Simulation summary

Crystal & Space group & Case & Method & Remark & Electron work function [eV] \\
\hline
CsCl-type TmCd & Pm-3m & (110) face, 5.2 Å thick film & DFT-r2SCAN & doubtful & 3.37 \\
Y2Rh2Zn & C2/c & (010) face, 10.6 Å thick film & r²SCAN+SOC & - & 3.30 \\
MgScGa & P6_3/mmc & (10-10) face, 16.4 Å thick film & DFT-PBEsol & - & 3.82 \\
Ti5RhSb2 & I4/mcm & (101) face, 11.5 Å thick film & DFT-r2SCAN & - & 3.82 \\
La2Zr3Zn2 & - & (11-20)-cut slab, thickness ≈ 8 Å, indices referred to the ordered cell & BEEF-vdW & - & 3.52 \\
Ta2Mo & C2/m & (100) surface, 16.0 Å film & DFT-r2SCAN & - & 3.91 \\
iron diantimonide & Pnnm & (010) face, 16.1 Å thick film & DFT (LDA) & doubtful & 4.84 \\
TiTaMoCo & F-43m & (110) face, 4.3 Å thick film & DFT-r2SCAN & - & 4.28 \\
CuSnSb & P3m1 & (11-20) surface, 6.1 Å film & DFT-PBEsol & - & 4.39 \\
V4AuSiC2 & P-6m2 & (11-20) face, 4.4 Å thick film & rMS-RPBEl & - & 3.92 \\
Y2FeC2 & C2/m & (001) surface, 22.5 Å film & DFT-r2SCAN & doubtful & 2.26 \\
V4C3 & R-3m & (10-11) face, 5.0 Å thick film & r²SCAN+D3(BJ)-ATM & - & 4.78 \\
ZrAu2Al & Fm-3m & (110) surface, 9.3 Å film & DFT-PBEsol & - & 4.59 \\
Hf3Pd5 & P4/mmm & (110) face, 4.8 Å thick film & DFT-r2SCAN & - & 4.13 \\
La2Ni & C2/m & (110) surface, 7.0 Å film & DFT-PBEsol & doubtful: the cells may differ in a second way, such as a distortion that only some of them made, so their differences needn't come from the stated change & 2.63 \\
TaCo4Al5 & P4/mmm & (101) face, 5.6 Å thick film & DFT (LDA) & - & 4.35 \\
HfNb11 & Cmmm & (010) face, 7.0 Å thick film & DFT-HSE06 & - & 4.77 \\
Ir5CoAl4 & P4/mmm & (110) face, 6.3 Å thick film & DFT-HSE06 & - & 4.94 \\
Hf6Sn2Ge & P-62m & (10-10) surface, 13.1 Å film & DFT-PBEsol & - & 4.07 \\
La4YGa5 & P4/mmm & (110) surface, 10.3 Å film & DFT-r2SCAN & - & 2.87 \\
Ag2Al & Cm & (010) face, 5.8 Å thick film & DFT (LDA) & - & 4.35 \\
BaCu2Al & - & (11-20)-cut slab, thickness ≈ 13 Å, indices referred to the ordered cell & MGGAC & - & 3.13 \\
IrCo & Pnma & (100) face, 9.1 Å thick film & HISS & doubtful & 5.05 \\
BaZn2Sb2 & - & (100)-cut slab, ~13 Å thick, indexed on the ordered crystal's axes, outermost Zn replaced by Cd & DFT-HSE06 & - & 3.77 \\